Simulation summary

With r2SCAN+rVV10, we obtain for neutral antisite Al on the Co sublattice (site 1 of 3) in Al7 Co5 Ni2 in P-1 (28-atom cell, from the pure elements) (remark: doubtful: it includes the strain energy of another functional's geometry) a ΔE_f of 1.33 eV. With r2SCAN, we obtain for the neutral Cl vacancy (site 1 of 2) in Cl6 Na2 Sn1 Sr1 in R3 (30-atom cell, from the pure elements) a ΔE_f of 3.82 eV. With PBEsol, we obtain for the neutral Ta vacancy (site 2 of 2) in Hf1 N3 Nb1 Ta1 in P3m1 (48-atom cell, from the pure elements) a ΔE_f of 2.18 eV. With PBEsol, we obtain for a neutral O interstitial defect in Hg2 Se2 Te3 Zn3 in Cm (30-atom cell, from the pure elements) a ΔE_f of -0.36 eV. Calculations on a neutral Ni-on-Mg antisite in Mg6NiO8 in Fm-3m (30-atom cell, from the pure elements) with PBEsol yield a ΔE_f of 4.32 eV. With vdW-DF3-opt1, we obtain for the neutral Br vacancy (site 1 of 2) in Br4 In1 O1 Ta1 in P1 (28-atom cell, from the pure elements) (remark: doubtful: it includes the strain energy of another functional's geometry) a ΔE_f of 2.65 eV. Calculations on a neutral Ta vacancy (next to 1 Co, 4 Mo and 3 Ru) in Ta4Mo2RuCo in R-3m (32-atom cell, from the pure elements) with PET-OMat-S (machine-learned potential) yield a ΔE_f of 3.24 eV. Calculations on a neutral H interstitial in RbNaPtF6 in P312 (27-atom cell, from the pure elements) with rev-vdW-DF2 (remark: doubtful: it includes the strain energy of another functional's geometry) yield a ΔE_f of 0.23 eV. Calculations on the neutral Se vacancy (next to 2 Pd and 1 Sn) in Pd2 Se3 Sn1 Te3 in Cm (27-atom cell, from the pure elements) with PBEsol yield a ΔE_f of 1.15 eV. Calculations on the neutral Se vacancy (next to 4 Zn) in Cd1 S2 Se2 Zn3 in Pm (32-atom cell, from the pure elements) with SevenNet-l3i5 (machine-learned potential) yield a ΔE_f of 3.53 eV. Calculations on the neutral Sb vacancy (site 3 of 7) in Ga7 In1 P1 Sb7 in Cm (32-atom cell, from the pure elements) with HSE06 (remark: doubtful: it includes the strain energy of another functional's geometry) yield a ΔE_f of 3.11 eV. With HSE06, we obtain for neutral interstitial Hg in Cu2 Hg1 Se4 Si1 in I-42m (32-atom cell, from the pure elements) (remark: doubtful: it includes the strain energy of another functional's geometry) a ΔE_f of 3.30 eV. Calculations on the neutral S vacancy in La3 S1 Te2 in P-3m1 (24-atom cell, from the pure elements) with vdW-DF-C09 (remark: doubtful: it includes the strain energy of another functional's geometry) yield a ΔE_f of 5.49 eV. Calculations on the neutral vanadium vacancy in Al3 V2 in C2/m (30-atom cell, V-rich) with PBEsol yield a ΔE_f of 1.98 eV. With PBEsol, we obtain for neutral antisite Nb on the Ta sublattice in Mo5 Nb4 Ta1 in P4/mmm (40-atom cell, from the pure elements) a ΔE_f of 0.14 eV. Calculations on neutral antisite C on the Ge sublattice (site 2 of 3) in C1 Ge3 Si6 in Imm2 (50-atom cell, from the pure elements) with PET-OMat-S (machine-learned potential) yield a ΔE_f of 0.63 eV.